According to DFT-PBEsol, the (110) monoclinic RhSnTe surface [P2₁/c] (8.8 Å film) has a γ_surf of 1.19 J/m^2.
According to DFT-PBEsol, monoclinic Ba₂Ir₃O₈ [C2/m] has a N(E) within ~0.4 eV of EF of 0.458 states/eV per atom, a VRH shear modulus G of 33.53 GPa, an E_VRH of 92.12 GPa, a ν_VRH of 0.374, a longitudinal acoustic velocity (polycrystalline average) of 4.440 km/s and a shear sound speed (polycrystalline) of 1.994 km/s.
According to DFT-HSE06, a selenium-on-nitrogen substitution in cubic tungsten dinitride (WN₂) [Fd3̄m] (1 in 16) has a theoretical largest spacing between adjacent energy levels near the Fermi level of 1.461 eV and a theoretical E_gap (HOMO-LUMO) of 0.000 eV.
At the PET-OMAD-S (machine-learned potential) level, orthorhombic Nb₅Ru₆Pt [Immm] shows a volume per atom of 15.3 Å³ per atom.
At the DFT-r2SCAN level, a hafnium-on-yttrium substitution in rhombohedral Y₂AsSb [R3̄m] (1 in 14) shows a substitutional energy of 1.64 eV.
According to DFT-HSE06, cubic Ti₃AuH₃ [Pm3̄n] has a N(E) within ~0.4 eV of EF of 0.230 states/eV per atom.
At the r2SCAN+D3(BJ) level, orthorhombic Pt₄SeS₃O₁₆ [Imm2] shows a directionally averaged hole effective mass (harmonic mean) of 2.616 m_e.
According to DFT-HSE06, the (112̄0) rhombohedral AgCuF₆ surface [R3̄] (5.2 Å film) has an ionization potential of 10.73 eV.
At the rVV10 level, a sheet of Hf2PtS3Se3 [Cm] (1 layer) shows an EA of 4.89 eV.
According to vdW-DF3-opt1, a neutral Pt interstitial in IrPtGe [F-43m] (24-atom cell) has a N(E) within ~0.4 eV of EF of 0.347 states/eV per atom.
At the DFT-PBEsol level, a molybdenum-on-iridium substitution in cubic Cr₃Ir [Pm3̄n] (1 in 8) shows a N(E) within ~0.4 eV of EF of 1.288 states/eV per atom.
At the rVV10 level, a copper-on-magnesium substitution (next to 4 Ir, 4 Mg and 3 Si) in trigonal Mg₃Ir₂ZnSi₂ [P3m1] (1 in 12) shows a N(E) within ~0.4 eV of EF of 0.305 states/eV per atom.